First-principles data

Q: What does OFR2 give for Cu4Si2Te3Se3 [P1] (remark: doubtful: it includes the strain energy of another functional's geometry)?
A: The E_mix (ref. Cu2SiSe3 and Cu2SiTe3, both Cc) is 14.02 meV/atom.